Calculated properties

r²SCAN predicts that Cr solute atom at the [001] symmetric tilt Σ5 (210) grain boundary in face-centred cubic Cu (solute coverage of one atom per 0.86 nm²) (remark: this method missed its lab check) has a solute binding energy at the most stable site relative to a substitutional site in bulk Cu, negative if bound of -0.34 eV.